PdSb₆ (space group R3̄, #148) by r²SCAN -> net moment 0.00 μB per atom